Computed values

Task: estimate the HSE06 result for the titanium interstitial in alpha-AlF3 (remark: a lower state may be missing; less sure for a partly filled d or f shell; the host's gap may be too narrow; this method missed its lab check).
Answer: ε(1-/0) − E_v 9.06 eV, E_c − ε(1-/0) 1.47 eV, ε(2-/1-) − E_v 10.00 eV and E_c − ε(2-/1-) 0.54 eV

Task: estimate the r2SCAN+rVV10 result for the reaction P=O + NH3 → P(NH2)-OH of one molecule with one P=O bond in borophosphosilicate glass with three B and two P to 14 Si (modelled as Si28B6P4O75) (at one 1.45 Å bond picked as typical, with the attacked P bonded to O at 1.45, O at 1.56, O at 1.57 and O at 1.58 Å, and the double bond's O to 1 P, with the molecule beside it, before it reacts) (remark: the glass is a bond-switching model).
Answer: distance from the attacked P to the double bond's O 1.45 Å, r(P_attacked–N_molecule) 3.48 angstrom, N–H distance (N from the molecule, H the transferred atom) 1.02 angstrom and distance from the double bond's O to the transferred H 2.68 Å

Task: estimate the PBE0-D3(BJ)//ωB97X-D3(BJ) result for the gas-phase dissociative electron attachment e⁻ + RhF2Cl → RhF2⁻ + Cl (remark: not checked against measurements).
Answer: thermochemical threshold E_th(0 K) -0.33 eV

Task: estimate the HISS result for self-trapped holes (a peroxide at charge +2) in amorphous InGaZnO4 of low density (5.53 g/cm³) (on atoms within a few Å of an O site at the top of the valence band, originally bonded to Ga at 1.95 Å, Zn at 1.97 Å, Zn at 2.04 Å, Zn at 2.08 Å, Fermi level at the conduction band minimum, against the perfect film) (remark: a learned potential made the glass; not checked against measurements, and a related check on crystals missed; one site in one model).
Answer: energy of formation for charge state +2 3.90 eV

Task: estimate the transition-state theory on r2SCAN+rVV10 result for the reaction MoCp2H2 → MoH(C5H5)2* + H* (MoCp2H2 = bis(cyclopentadienyl)dihydridomolybdenum) at a full inhibitor layer of acetylacetone (enol) (bound by Hacac → C5H7O2* + ½ H2; 2.7 per nm²) on W(110) (clean surface) (10 Pa gas pressure, 1.48 nm² cell) (remark: not checked against measurements; a higher saddle may lie on the way; from a constrained structure, not a true saddle; other bonds change too; the inhibitors move aside, over an unknown barrier; the top may be a constrained point on the way into the layer; with estimated vibrations).
Answer: log10(A / s⁻¹) for the reaction from the adsorbed state at 250 °C 12.1 and log k (base 10, k in s⁻¹) for the surface reaction from the adsorbed state at 250 °C -13.8

Task: estimate the harmonic transition-state theory on optB88-vdW//rev-vdW-DF2 result for the reaction Cu(hfac)(vtms)* → Cu(vtms)* + hfac* on Al-terminated θ-CuAl2(001) (hfac: hexafluoroacetylacetonate, vtms: vinyltrimethylsilane, SiC5H12) (remark: the same calculation in rev-vdW-DF2 missed its lab check on barriers; the surface itself rearranges; the barrier may be too low, as DFT didn't follow the whole path; it probably has a faster way to split).
Answer: log10 k_b (s⁻¹ per site, unit coverages) at 300 °C 2.8

Task: estimate the ωB97X-D3(BJ) result for the transition state of the gas-phase reaction Hf(CH3O)(MeCp)2(CH3) + SiH3NHSiH3 → Hf(N(SiH3)2)(CH3O)(MeCp)(CH3) + MeCpH (singlet path; second reactant: a molecular model of an imide bridge; surface modeled: silicon nitride; MeCpH: 1-methylcyclopentadiene).
Answer: interatomic distance R(H-C) of the incipient bond 1.33 angstrom and forming-bond H-C Mayer BO 0.56

Q: What does harmonic transition-state theory on RPBE//rev-vdW-DF2 give for the reaction N2H4* + Cl* → NH2NH* + HCl* on Mo(110) precovered with 5.3 Cl per nm² (1.12 nm² cell) (remark: an adsorbed state may be short-lived; the layer rearranges into a higher form than its reference, and a lower one may exist)?
A: The log10 k_b (s⁻¹ per site, unit coverages) at 300 °C is 11.9.

Q: What does TASK give for N on O's site near the interface of amorphous HfO2 on amorphous In3GaZn2O8 (6.4 Å into the amorphous In3GaZn2O8 from interface 1) (remark: one site in one model; a metastable level in HSE06; the glass itself may hold the carrier; includes a wider rearrangement of the stack; the same calculation in HSE06 missed its lab check)?
A: The defect level (+2/+1) above E_V of a-In3GaZn2O8 is 1.44 eV and the defect level (+1/0) above E_V of a-In3GaZn2O8 is 0.04 eV.

Q: What does r2SCAN give for the substitutional-interstitial F-O pair (F on the Cu site) in cubic Cu [Fm-3m, No. 225] (108-site supercell, pair distance 2.48 Å, no shared host neighbors, O coordinated to 5 Cu)?
A: The shortest oxygen-copper distance is 1.94 angstrom.

Task: estimate the PBE0-D3(BJ) on r2SCAN+rVV10 geometries result for the reaction Si-N + H2 → Si-H + H-N of one molecule with one Si-N bond in amorphous Si2N2O (at one 1.69 Å bond picked as typical, with the attacked Si bonded to 1 O and 3 N, and the leaving N to 3 Si at angles of 90° and 156° to the bond) (remark: the same calculation in r2SCAN+rVV10 missed its lab check on reaction energies; a learned potential made the glass; the attacked bond doesn't fully break).
Answer: net reaction energy E_rxn (reference: molecule in vacuum and empty glass matrix, negative values favorable) 2.04 eV

Q: What does r2SCAN give for a Zn atom (bonded to 4 O; 4.00 Å from the defect) at an O vacancy holding one H (charge -1; as H on metal; the missing O was bonded to 4 In; nearest metals In at 1.9 Å, In at 2.1 Å, In at 2.3 Å, In at 2.6 Å and Zn at 3.1 Å) in amorphous indium-zinc oxide (1:1 In:Zn) (remark: not checked against measurements; a learned potential made the glass; it may ionize in a larger cell; metals trap two of the electrons, and in HSE06 such forms are almost never as stable as charge +1; without the cell's charged background, about 0.2 eV higher per unit of positive charge; with the core hole its sign may differ)?
A: The initial-state contribution to the Zn 1s binding energy shift from the average over Zn atoms in the defect-free film is -0.40 eV and the Zn 1s binding energy shift in the initial-state approximation, relative to the same atom without the defect is 0.12 eV.

Q: What does r2SCAN give for an In atom (bonded to 5 O and 1 H; to 6 O without the defect; 1.87 Å from the defect) at an O vacancy holding two H (charge 0; as two H on metals; the missing O was bonded to 4 In and 1 Zn; nearest metals Zn at 1.7 Å, In at 2.4 Å, In at 2.6 Å, In at 2.7 Å and In at 2.7 Å) in amorphous In-Zn oxide (In:Zn = 5:1) (remark: such values missed their lab check, which had only other elements; a learned potential made the glass)?
A: The ¹¹⁵In NQCC (C_Q) is 262 MHz and the asymmetry parameter η of the electric field gradient tensor is 0.78.

Task: estimate the ωB97M-V/SMD//B3LYP-D4 result for the second activated complex formed as water breaks the Si–O bond of Si(OSiH3)F2-OSiH3 (a cluster mimicking SiO2) in an aqueous medium (3 further explicit waters, in pure water, associative path; at this point: H transfer).
Answer: Wiberg bond order (WBO) of the silicon–oxygen bond to the leaving group 0.69, IAO net charge q(Si) of the central atom 1.95 e and IAO partial charge of the leaving oxygen atom -1.02 e

Q: What does ωB97M-V/C-PCM//B3LYP-D4 give for H3PO4-induced Si–Si bond scission in the silicon model cluster SiH2(SiH3)–SiH3 in the aqueous phase (adduct-free direct pathway, 1 M etchant, 3 added explicit waters) (remark: this method missed its lab check)?
A: The Gibbs free energy of association of the separated reactants into the reactant complex at 25 °C is 37.5 kJ mol⁻¹, the Gibbs energy at 25 °C of the activated complex (forming Si···O, breaking Si···Si, transfer of 2 H) minus that of the isolated reactants is 138.4 kJ mol⁻¹ and the G(product complex) − G(separated reactants) at 25 °C is -45.1 kJ mol⁻¹.

Q: What does PBE0-D3(BJ)//ωB97X-D3(BJ) give for gaseous WCl2(NH2) (name: amidodichlorotungsten) (remark: not checked against measurements; a ground state's spin is unsure)?
A: The AIE is 7.65 eV, the electron affinity E(optimized neutral) − E(optimized anion) is 0.88 eV and the vertical detachment energy of the anion is 0.91 eV.